Simulation summary

KRbSb₂F₈ [C2, No. 5] | DFT (PBEsol) | frequency of the lowest Γ-point optical mode (negative values denote imaginary frequencies) 31.65 cm⁻¹ | relative permittivity εr (electronic contribution, averaged over directions) 2.433 | direction-averaged n(0) 1.560
chalcostibite-type CuSbSe₂ | hybrid DFT (HSE06) | calculated band gap 1.2 eV; vs measured: band gap = 1.09 eV (approximate value)
PdCu₂Ti₃ [P4/mmm, No. 123], at the lattice parameters of Ti₃Ir₂Pd | hybrid DFT (HSE06) | average DOS within approximately ±0.2 eV of the Fermi level 0.955 states/eV per atom
BiLuRa₂O₆ [Fm3̄m, No. 225] | v2-sregTM | calculated minimum direct energy gap 1.934 eV